DFT results

## ZnInGaO4 (R3m), Zr on In's site
r2SCAN with HSE06 band edges results
remark: further charges may be stable
E_c − ε(0/+): 0.03 eV

## TmAcWO6 (No. 149), Gd_{Ac}
r2SCAN with HSE06 band edges results
remark: further charges may be stable; 4f levels left out
E_c − ε(0/+): 3.68 eV

## Zr3N4 (No. 62), S_{N}, 4c position, (x, y, z) = (0.36, 0.25, 0.48)
r2SCAN with HSE06 band edges results
remark: further charges may be stable
E_c − ε(0/+): 0.01 eV

## rutile SnO2 (P42/mnm), Cl on O's site
HSE06 results
E_c − ε(0/+): 0.03 eV
measured: SnO2 (rutile, P42/mnm): defect level below the conduction band 0.12 eV (for Cl, donor)